GeSi5 (space group P3m1) by r2SCAN meta-GGA → mean atomic volume 20.5 Å³/atom